Calculated properties

compound, system, functional, remark, passivation reaction energy (negative if exothermic) exchanging atoms with trigonal Se and N2 molecules (Fermi level at mid-gap of Si) [eV]
"Se-for-N substitution at an N dangling-bond site back-bonded to two Si, near the Si4O5N2/Si(001) interface", "d_int = 3.7 Å (in a-Si4O5N2, from interface #2)", hybrid DFT (HSE06), one site in one model; not checked against measurements, -0.73